Simulation summary

[r2SCAN+rVV10] H-covered InN(0001), reaction GaH(g) + H* → GaH2* (insertion in a surface bond) at a surface In atom, H on three top atoms in four, 1.30 nm² cell: d_Ga-In (new bond, final state) = 2.92 Å, d_Ga-H (new bond, final state) = 1.59 Å